scheelite SrWO4 in I41/a
functional: DFT (r2SCAN)
density ρ: 6.33 g/cm³
formation energy with respect to competing phases: -118 meV atom⁻¹
cohesive energy: 6.39 eV atom⁻¹
measured: density 6.35 g/cm³ (scheelite, calculated from X-ray cell)

Os$_{13}$Re$_{3}$ in Amm2
functional: DFT (r2SCAN)
density ρ: 22.18 g/cm³
formation energy with respect to competing phases: 181 meV atom⁻¹
cohesive energy: 7.90 eV atom⁻¹
density of states at the Fermi level: 0.82 per eV per atom